Calculated properties

| Formula | Symmetry | System | Functional | Remark | Result |
|---|---|---|---|---|---|
| GeSnTe₂(010) surface | Cm | 8.6 Å film | PBEsol | - | mean distance to the nearest neighbour 2.821 Å; distance between the film's outermost nuclei 6.646 Å; shortest distance between two atoms 2.766 Å |
| 6R-I₂Pb | - | two-dimensional (2D) nanosheet, 2 layers | PBE+D3(BJ) | - | mean distance to the nearest neighbour 3.240 Å; height between the outermost atoms 10.88 Å; mean spacing of the layers 7.082 Å |
| MnP-type IrSi(001) surface | - | 6.3 Å film | PBEsol | - | mean distance to the nearest neighbour 2.371 Å; distance between the film's outermost nuclei 5.223 Å; shortest distance between two atoms 2.362 Å |
| tetragonal HfO₂(100) surface | - | 7.1 Å film | PBEsol | doubtful | mean distance to the nearest neighbour 1.995 Å; shortest distance between two atoms 1.980 Å |
| HfO₄Zr(100) surface | Pmmn | 7.1 Å film | PBEsol | - | mean distance to the nearest neighbour 2.006 Å; distance between the film's outermost nuclei 5.708 Å; shortest distance between two atoms 1.979 Å |
| BiSbSe2Te | R3m | sheet, 1 layer | r2SCAN+D3(BJ) | - | mean distance to the nearest neighbour 2.929 Å; height between the outermost atoms 7.029 Å; lattice constant a 4.158 Å |
| layered α-AlLiO₂(112̄0) surface | - | 5.7 Å film | PBE | - | mean distance to the nearest neighbour 1.850 Å; distance between the film's outermost nuclei 4.286 Å; shortest distance between two atoms 1.773 Å |
| theta-TaN | P-6m2 | (11-20) surface, 10.2 Å film | PBEsol | - | mean distance to the nearest neighbour 2.156 Å; distance between the film's outermost nuclei 8.605 Å; shortest distance between two atoms 2.052 Å |
| InN₅Sc₄(010) surface | Immm | 9.1 Å film | PBE | - | mean distance to the nearest neighbour 2.221 Å; distance between the film's outermost nuclei 6.925 Å; shortest distance between two atoms 2.180 Å |
| Mo₂NbO₁₁Ta | R3m | two-dimensional (2D) nanosheet, 2 layers | PBE+D3(BJ) | - | mean distance to the nearest neighbour 1.813 Å; height between the outermost atoms 17.65 Å; mean spacing of the layers 8.459 Å |
| HfO₄Sn(100) surface | Cmmm | 6.8 Å film | r²SCAN | - | mean distance to the nearest neighbour 1.997 Å; distance between the film's outermost nuclei 6.301 Å; shortest distance between two atoms 1.946 Å |
| La₄N₂Se₃(100) surface | Pnnm | 14.4 Å film | PBE | - | mean distance to the nearest neighbour 2.547 Å; distance between the film's outermost nuclei 13.89 Å; shortest distance between two atoms 2.261 Å |
| MgSb₂Zr(112̄0) surface | R3̄m | 8.1 Å film | PBEsol | - | mean distance to the nearest neighbour 2.852 Å; distance between the film's outermost nuclei 6.766 Å; shortest distance between two atoms 2.801 Å |
| Pb₃Se₂Sn₂Te₃(010) surface | Imm2 | 6.3 Å film | PBEsol | - | mean distance to the nearest neighbour 2.878 Å; distance between the film's outermost nuclei 3.673 Å; shortest distance between two atoms 2.698 Å |
| ε-Ti2N | P42/mnm | (100) surface, 12.3 Å film | PBEsol | - | mean distance to the nearest neighbour 2.039 Å; distance between the film's outermost nuclei 11.27 Å; shortest distance between two atoms 1.965 Å |
| Al₂AsCaIn(112̄0) surface | P3m1 | 8.8 Å film | PBE | - | mean distance to the nearest neighbour 2.731 Å; distance between the film's outermost nuclei 6.843 Å; shortest distance between two atoms 2.582 Å |
| AlGaO₃ | - | film, in (100) orientation,, about 12 Å thick (on the ordered crystal's own axes), with In for the outermost Al | PBEsol | - | mean distance to the nearest neighbour 1.866 Å; height between the outermost atoms 10.47 Å; distance from a replaced site to the nearest atom of the rest of the film 2.077 Å |
| corundum-type In2O3 | R-3c | (0001) surface, 4.8 Å film | PBEsol | - | mean distance to the nearest neighbour 2.032 Å; distance between the film's outermost nuclei 3.123 Å; shortest distance between two atoms 2.000 Å |
| NbSe2 | P63/mmc | sheet, 4 layers | PBE+D3(BJ) | - | mean distance to the nearest neighbour 2.593 Å; height between the outermost atoms 22.36 Å; mean spacing of the layers 6.328 Å |
| CaSi₂ | - | film, in (112̄0) orientation,, about 8 Å thick, with Ba for the outermost Ca | PBE | - | mean distance to the nearest neighbour 2.628 Å; height between the outermost atoms 6.863 Å; distance from a replaced site to the nearest atom of the rest of the film 3.317 Å |
| Ca2Sn | Pnma | (001) surface, 14.4 Å film | PBE | - | mean distance to the nearest neighbour 3.217 Å; distance between the film's outermost nuclei 13.45 Å; shortest distance between two atoms 3.104 Å |
| Co(001) surface | Fm3̄m | 5.3 Å film | PBE | - | mean distance to the nearest neighbour 2.462 Å; distance between the film's outermost nuclei 3.447 Å; shortest distance between two atoms 2.462 Å |
| Al₃Ga₂N₆Sc(010) surface | C2/m | 8.9 Å film | PBE | - | mean distance to the nearest neighbour 1.976 Å; distance between the film's outermost nuclei 7.434 Å; shortest distance between two atoms 1.934 Å |
| AlNO₄(100) surface | I4̄ | 4.6 Å film | PBE | - | mean distance to the nearest neighbour 1.415 Å; distance between the film's outermost nuclei 6.595 Å; shortest distance between two atoms 1.212 Å |
| S₂SnZn | R3m | two-dimensional (2D) nanosheet, 3 layers | rev-vdW-DF2 | - | mean distance to the nearest neighbour 2.441 Å; height between the outermost atoms 20.26 Å; mean spacing of the layers 7.750 Å |
| YLuV2O8 | I-4m2 | (100) surface, 3.6 Å film | PBE | - | mean distance to the nearest neighbour 1.812 Å; distance between the film's outermost nuclei 2.541 Å; shortest distance between two atoms 1.704 Å |
| wurtzite MgTe(101̄0) surface | P6₃mc | 7.9 Å film | PBEsol | - | mean distance to the nearest neighbour 2.719 Å; distance between the film's outermost nuclei 5.857 Å; shortest distance between two atoms 2.677 Å |
| As₂Pt | - | film, in (001) orientation,, about 11 Å thick, with P for the outermost As | PBEsol | - | mean distance to the nearest neighbour 2.452 Å; height between the outermost atoms 9.405 Å; distance from a replaced site to the nearest atom of the rest of the film 2.302 Å |
| LaGaAl | - | (100) film, about 13 Å thick (on the ordered crystal's own axes), with In for the outermost Al | PBE | - | mean distance to the nearest neighbour 2.877 Å; height between the outermost atoms 11.63 Å; distance from a replaced site to the nearest atom of the rest of the film 2.804 Å |
| MoSTe₃W | - | two-dimensional (2D) nanosheet | PBE | - | mean distance to the nearest neighbour 2.578 Å; height between the outermost atoms 3.783 Å; lattice constant a 3.470 Å; lattice constant b 5.989 Å; mean distance from Te to its 3 nearest neighbours 2.746 Å; mean distance from S to its 3 nearest neighbours 2.427 Å |
| Mg2Cd2HgS5 | R3m | (11-20) surface, 8.2 Å film | PBEsol | - | mean distance to the nearest neighbour 2.433 Å; distance between the film's outermost nuclei 6.730 Å; shortest distance between two atoms 2.363 Å |
| NiAgCu2 | I-4m2 | (100) surface, 7.4 Å film | r²SCAN | - | mean distance to the nearest neighbour 2.515 Å; distance between the film's outermost nuclei 5.920 Å; shortest distance between two atoms 2.478 Å |